Computed values

GaAl6P4As3 (R3m), neutral Al-on-As antisite (site 1 of 3), 42-atom cell, from the pure elements by SOGGA (remark: doubtful: it includes the strain energy of another functional's geometry) => E_form 3.68 eV
Ta2NbWCo8 (P3m1), neutral W-on-Ta antisite (next to 12 Co, 3 Ta and 1 W), 36-atom cell, from the pure elements by DFT-r2SCAN => E_form 0.45 eV